Computed values

a metal-ferroelectric-metal stack of (111)-oriented Pca2_1 Hf0.5Zr0.5O2 and Pt(111) electrodes at zero bias (6 cation planes thick, ordered alloy, fcc Pt strained to fit the film, abrupt single-domain model, polarization counted from cubic fluorite, with 1 O added for each outermost cation at its top interface, polarized toward the top interface) was studied in PBEsol on r2SCAN+rVV10 geometries (remark: not checked against measurements; an electrode reconstructed; an energy is sensitive to the k-mesh; an electrode reconstructed in the reference capacitor; includes any change in the interface's reconstruction), where its uncorrected reaction energy for adding oxygen to the stoichiometric interface from O2 at 0 K equals -0.82 eV per O added.
the TiN/Al0.67Sc0.33N/TiN stack in short circuit ((0001)-oriented wurtzite film, Ti-terminated (111) electrodes) (8 cation planes thick, ordered alloy with zigzag chains of the rarer cation, rock-salt TiN strained to fit the film, single domain, with 1/3 O added for each outermost cation at its top interface, polarized toward the top interface) was studied in LDA on r2SCAN+rVV10 geometries (remark: not checked against measurements; the electrode is strained by up to 5.6%; includes any change in the interface's reconstruction), where its uncorrected reaction energy for adding oxygen to the stoichiometric interface from O2 at 0 K equals -5.39 eV per O added.